{"compound": "tetragonal platinous sulfide", "method": "r²SCANh", "magnetization M [μB/atom]": 0.00}
{"compound": "Y2GaP", "space_group": "Cmcm", "system": "(111) surface", "method": "r²SCAN", "surface energy [J/m²]": 0.97}
{"compound": "(310)-oriented orthorhombic bismuth metasilicate surface", "space_group": "Cmc21", "method": "r²SCAN+rVV10", "surface energy [J/m²]": 0.88}
{"compound": "CoRu6Al", "space_group": "P4/mmm", "method": "r²SCAN", "crystallographic density D_x [g/cm³]": 10.80, "energy relative to competing phases [meV atom⁻¹]": 219, "atomization energy per atom [eV per atom]": 5.72, "D(E_F) [per eV per atom]": 1.04}